| crystal | space group | system | method | lowest zone-centre optic mode frequency (negative when imaginary) [cm^-1] |
|---|---|---|---|---|
| AsB4P2Sb | Pmm2 | +1% uniaxial strain parallel to [001] | PBEsol | 132.9 |